Calculated properties

Compound	Symmetry	Method	Remark	K0 [GPa]	experiment
tellurium dioxide	No. 19	DFT-PBEsol	-	25	TeO2 (tetragonal, P41212): bulk modulus 43.73 GPa (298 K, adiabatic, Hill average from single-crystal constants, ultrasonic pulse)
Hf2CuGa	No. 38	DFT-PBEsol	-	137	-
TaNbWCu	No. 99	SevenNet-0 (machine-learned potential)	-	186	-
TiWN2	Pmm2	DFT-r2SCAN	-	348	-
Zr5Zn	No. 189	DFT-r2SCAN	-	93	-
CuGaCl4	No. 82	MACE-MPA-0 (machine-learned potential)	-	7	-
Ca3ZnO	No. 221	SevenNet-0 (machine-learned potential)	-	55	-
AlCo3Pt2	P2/m	PET-OMat-S (machine-learned potential)	-	170	-
CuInSTe	No. 24	DFT-PBEsol	-	61	-
CuPt3Al8	Pm-3m	DFT-PBEsol	-	127	-
Mn2FeZn	No. 123	DFT-r2SCAN	doubtful: it relaxed to a cell whose proportions differ from the given one's by over 8%	122	-
Pb2MgS3	No. 164	PET-OMat-S (machine-learned potential)	-	57	-
ScPt5Al2	No. 139	PET-OMat-S (machine-learned potential)	-	188	-
Ti3NbPd8	No. 12	DFT-r2SCAN	doubtful: this method may have relaxed the cell to another structure than the given one	182	-
CdAlSbS	No. 160	DFT-r2SCAN	-	56	-
ordered Ba0.5Sr0.5Mg2	No. 216	DFT-PBEsol	-	25	-
Zn2HfO4	No. 227	PET-MAD-S 1.6 (machine-learned potential)	-	170	-
GaB2P2Sb	No. 156	HISS	-	120	-
Zr3Ru2NbN6	No. 156	DFT-PBEsol	-	297	-
TiIrAg2	No. 123	PET-OMat-S (machine-learned potential)	-	148	-
Ti4GaC2P	No. 187	DFT-PBEsol	-	167	-
BaMgAg2	No. 166	DFT-PBEsol	-	36	-
In2SbTe	P4/mmm	DFT-HSE06	-	52	-
Y2Ti2SiGe	No. 74	DFT-HSE06	-	96	-